{"compound": "InGaZnO₄ quenched into the amorphous state at 270 K ps⁻¹", "system": "O atom (bonded to 2 In and 1 Ga; to 2 In, 1 Ga and 1 Zn without the defect; 3.37 Å from the defect) at an O vacancy (charge +2; the missing O was bonded to 2 In and 1 Ga; nearest metals Ga at 2.1 Å, In at 2.4 Å, In at 2.8 Å, Ga at 3.5 Å and In at 3.8 Å)", "method": "LAK on r²SCAN geometries", "remark": "such values missed their lab check; a learned potential made the glass; includes a lasting rearrangement of the glass; the sign means little, as η is near 1", "¹⁷O quadrupolar coupling constant C_Q [MHz]": -4.68}